Computed values

When RbBiS₂ [No. 14] is calculated with r2SCAN+rVV10, the net magnetization is 0.0 μB per atom.